crystal & space group & case & functional & remark & result \\
\hline
SrCa$_{5}$Te$_{6}$ & C2/m & - & mBJ & - & hole conductivity effective mass (directional harmonic mean) 0.405 m0 \\
AgAuGeO$_{2}$ & C2/c & - & GGA-PBEsol & - & hole conductivity effective mass (directional harmonic mean) 0.420 m0 \\
C3H6CrN2O6 & P21/m & -2.25% biaxial strain in the (001) plane, other dimensions held & r2SCAN+rVV10 & doubtful & hole conductivity effective mass (directional harmonic mean) 4.565 m0 \\
MgPb$_{3}$TeS$_{2}$Se & P1 & at 0.5 GPa & GGA-PBEsol & - & hole conductivity effective mass (directional harmonic mean) 0.222 m0 \\
MgCd$_{4}$Zn$_{3}$S$_{8}$ & P3m1 & -1.6% uniaxial strain along [0001] & GGA-PBEsol & - & hole conductivity effective mass (directional harmonic mean) 0.462 m0; strain energy 1.615 meV atom⁻¹; applied uniaxial stress (σ > 0 for tension) -1.341 GPa \\
SrCaSe4 & P4/nbm & - & revTPSS & - & hole conductivity effective mass (directional harmonic mean) 0.426 m0; median energy of optical excitations 4.613 eV \\
ZrPtS$_{4}$ & P2/m & +1% uniaxial strain along [001], other dimensions held & rSCAN & doubtful & hole conductivity effective mass (directional harmonic mean) 0.675 m0 \\
SrMg$_{2}$Sb$_{2}$O$_{8}$ & P$\bar{3}$ & on the lattice of SrMg2P2O8 & mBJ & doubtful & hole conductivity effective mass (directional harmonic mean) 7.297 m0 \\
Sr$_{3}$Ga$_{3}$Ge$_{2}$TaO$_{14}$ & P321 & +1% biaxial strain in the (0001) plane & TM & doubtful & hole conductivity effective mass (directional harmonic mean) 3.169 m0 \\
NaInHfF$_{6}$ & P312 & +3% biaxial strain in the (10-10) plane, other dimensions held & GGA-PBEsol & - & hole conductivity effective mass (directional harmonic mean) 1.594 m0; strain energy 2.742 meV atom⁻¹; average in-plane stress (σ$_{xx}$ + σ$_{yy}$)/2 (tensile > 0) 1.247 GPa \\
potassium cyanamide & C2/m & - & GGA-PBEsol & doubtful & hole conductivity effective mass (directional harmonic mean) 2.988 m0 \\
Li$_{2}$InBiBr$_{6}$ & R$\bar{3}$ & - & TM & - & hole conductivity effective mass (directional harmonic mean) 0.569 m0 \\
C4H9N5 & C2/c & - & r2SCAN+D3(BJ) & doubtful & hole conductivity effective mass (directional harmonic mean) 3.636 m0 \\
C$_{7}$H$_{5}$NO$_{5}$ & P$\bar{1}$ & -0.8% biaxial strain in the (100) plane & r2SCAN+rVV10 & - & hole conductivity effective mass (directional harmonic mean) 3.223 m0; strain energy 0.100 meV atom⁻¹; average in-plane stress (σ$_{xx}$ + σ$_{yy}$)/2 (tensile > 0) -0.220 GPa \\
carbon diselenide & P4$_{2}$/mnm & - & rMS-RPBEl & - & hole conductivity effective mass (directional harmonic mean) 1.671 m0 \\
Ca$_{2}$MnO$_{3}$ & Immm & +2.4% uniaxial strain along [010] & LDA & doubtful & hole conductivity effective mass (directional harmonic mean) 5.988 m0 \\
Ga$_{2}$STe$_{2}$ & Imm2 & -0.75% biaxial strain in the (100) plane & HLE17 & doubtful & hole conductivity effective mass (directional harmonic mean) 0.412 m0 \\
Ca2Pb4Se3S3 & P2/m & - & r²SCAN & - & hole conductivity effective mass (directional harmonic mean) 0.248 m0; G$_{VRH}$ 31.84 GPa; Young's modulus (Voigt–Reuss–Hill average) 80.06 GPa; VRH Poisson's ratio 0.257; longitudinal wave velocity of the polycrystalline aggregate 3.920 km s⁻¹ \\
C$_{4}$H$_{12}$Si & Pnma & - & r2SCAN+D3(BJ) & - & hole conductivity effective mass (directional harmonic mean) 2.160 m0 \\
SnPbMg$_{2}$Se$_{2}$Te$_{2}$ & P3m1 & - & WC & - & hole conductivity effective mass (directional harmonic mean) 0.599 m0 \\
BaZrHf$_{2}$O$_{7}$ & C2 & on the lattice of BaZrTi2O7 & AM05 & doubtful & hole conductivity effective mass (directional harmonic mean) 2.259 m0 \\
BaNa$_{2}$GeSSe$_{3}$ & Cmc2$_{1}$ & - & GGA-PBEsol & - & hole conductivity effective mass (directional harmonic mean) 0.969 m0; E − E(Cm ordering) -2.377 meV atom⁻¹ \\
NaGeBiTe$_{3}$ & P3m1 & +1% uniaxial strain along [0001] & r²SCAN & - & hole conductivity effective mass (directional harmonic mean) 0.458 m0; strain energy 0.350 meV atom⁻¹; applied uniaxial stress (σ > 0 for tension) 0.379 GPa \\
YTaN$_{2}$O & P4mm & - & WC & doubtful: it relaxed to a cell whose proportions differ from the given one's by over 8% & hole conductivity effective mass (directional harmonic mean) 0.402 m0 \\